First-principles data

At the r²SCAN+U level, CaLaCr2O6 (calcium lanthanum chromium oxide) (Pmn21) shows a net spin moment of 0.0 Bohr magnetons per atom.

According to B3LYP, CaAl2O4 (calcium aluminum oxide) (P21/m) has a net spin moment of 0.0 Bohr magnetons per atom.

According to r2SCAN, CoAl5 intermetallic (I4/mcm) has a net spin moment of 0.0 Bohr magnetons per atom.

At the r2SCAN level, AuSb2 (Pa-3) shows a net spin moment of 0.0 Bohr magnetons per atom.

At the r2SCAN level, Y3NiAl3Ge2 (P-62m) shows a net spin moment of 0.0 Bohr magnetons per atom.

At the r2SCAN level, Lu2S3 (lutetium sulfide) (R-3c) shows a net spin moment of 0.0 Bohr magnetons per atom.

According to r²SCAN+rVV10, Cu2ZnGeTe2S2 (P1) has a net spin moment of 0.0 Bohr magnetons per atom.

At the HSE06 level, NaVO2(SeO4)·H2O (P21/c) shows a net spin moment of 0.0 Bohr magnetons per atom.

At the HSE06 level, Zn2Sc2O5 (zinc scandium oxide) (R3m) shows a net spin moment of 0.0 Bohr magnetons per atom.

At the r2SCAN level, TbPdSb2 (terbium palladium antimonide) (P4/nmm) (remark: 4f moments left out) shows a net spin moment of 0.0 Bohr magnetons per atom.

At the HSE06 level, Sr6CaZr(BO3)6 (R-3) shows a net spin moment of 0.0 Bohr magnetons per atom.

According to PBEsol, B4 MgS has a net spin moment of 0.0 Bohr magnetons per atom.

According to PBEsol, Sc2Si (scandium silicide) (Pnma) has a net spin moment of 0.0 Bohr magnetons per atom.

According to r²SCANh, Cu2InSe3 (copper indium selenide) (Cc) has a net spin moment of 0.0 Bohr magnetons per atom.

At the r²SCAN0 level, Zn2AuF5 (Cmcm) shows a net spin moment of 0.0 Bohr magnetons per atom.

At the r2SCAN level, Fe4CoSn intermetallic (P4/mmm) shows a net spin moment of 0.0 Bohr magnetons per atom.